DFT (r2SCAN) predicts that cubic Co2 Fe1 Ga1 [Fm-3m, no. 225] has an energy of the cheapest swap of two unlike atoms of 0.58 eV. r2SCAN+rVV10 gives tetragonal Pb2 Pt1 [I4/mcm, no. 140] a bulk modulus of 89 GPa. r2SCAN, against HSE06's band edges gives zinc at an interstitial site in orthorhombic Bi2 O5 Zr1 [Pnma, no. 62] a defect's donor level, below the conduction-band bottom of 0.17 eV and a defect's deepest level, from the nearer band edge of 0.17 eV. hybrid DFT (HSE06) gives orthorhombic Al1 As1 Se3 [Cmc21, no. 36] a computed least direct gap of 1.93 eV and a computed band gap with spin-orbit coupling of 1.38 eV. r2SCAN+rVV10 gives tetragonal S1 Zr3(130) [P42/n, no. 86] a surface energy of 1.83 J/m2. DFT (r2SCAN) predicts that orthorhombic Cs2 Te2(010) [Pbam, no. 55] has a surface energy of 0.13 J/m2. DFT (LDA) gives the (01-11) surface of Ir3Si2 [P-3m1] a work function of 5.02 eV. hybrid DFT (HSE06) predicts that monoclinic Ga5 P3 Te3 [Pc, no. 7] has a computed least direct gap of 0.79 eV, a density of 5.00 g/cm³ and an energy above competing phases of 36 meV/atom.